First-principles data

compound & system & method & result \\
\hline
second intermediate of the Si(OH)$_{3}$–OSi(OH)$_{3}$ cluster (modelling SiO$_{2}$) during hydrolytic cleavage of its Si–O bond in water & 6 further explicit waters, in pure water, associative path; at this point: adduct & B3LYP-D4/C-PCM & Si(central)–O(leaving) bond length 1.773 angstrom \\
first transition state in the aqueous cleavage of the Si-O bond of Si(OH)2-O in the ring Si(OH)2O(SiH2O) (a cluster model of strained SiO2) by F⁻ with NH4⁺ & 3 further explicit waters, etchant at 1 mol/L, its parts already together, associative path; at this point: Si-F forms & B3LYP-D4/C-PCM & Si(central)–O(leaving) bond length 1.690 angstrom; abs(ν$_{imag}$) 117 cm⁻¹; forming Si–F bond distance 2.486 angstrom; forming bond–leaving group bond angle 79 ° \\
the second intermediate in the aqueous cleavage of the Si-O bond of SiF3-OSiH3 (a cluster model of SiO2) by water & 1 further explicit water, in pure water, associative path; at this point: adduct & B3LYP-D4/C-PCM & Si(central)–O(leaving) bond length 1.877 angstrom \\
the transition state of the gas-phase silylation Cu(dmap)2 + Si2H6 → Cu(SiH3)(dmap) + SiH3OCH(CH2N(CH3)2)(CH3) & doublet path; dmap: 1-dimethylamino-2-propoxide & ωB97X-D3(BJ) & forming Si–O bond length 1.85 angstrom; forming-bond Si-O Mayer BO 0.60 \\